DFT results

Cd3Zn7Cl16 [No. 11] | DD-r2SCANH with spin-orbit coupling | excess of the smallest direct bandgap over the fundamental bandgap at the DD-r2SCANH level 0.36 eV
In14Ge6TeS28 [No. 2] | r2SCAN | E_f -0.54 eV atom⁻¹
LiLa2CoO6 [No. 148] | r2SCAN+U | density 6.54 g/cm^3 | decomposition energy ΔEd (compound minus competing phases) 46 meV/atom
Ra4CuAsS3 [P63/mmc] | r2SCAN | bulk modulus B0 44 GPa